Formula; Method; Peak forward tunneling current density [log₁₀ of A/cm²]; Tunneling resistance-area product (RA) at zero bias [log₁₀ of Ω cm²]; Tunneling current density at 0.3 V reverse bias [log₁₀ of A/cm²]
wurtzite-derived Mg₂SbN₃; Kwant, on bands from HSE06 with spin-orbit coupling; -0.69; -1; 1.5